Calculated properties

r2SCAN meta-GGA gives an orthorhombic Y₃Ge₅(010) slab a work function of 4.0 eV.
r2SCAN meta-GGA gives a Hf₂CuSi₂(310) slab (#127) a work function of 4.1 eV.
r2SCAN+rVV10 predicts that an InTe(210) slab (#225) has a work function of 4.4 eV.
r2SCAN meta-GGA gives a Ti₄GaC₂(130) slab (#63) a work function of 4.1 eV.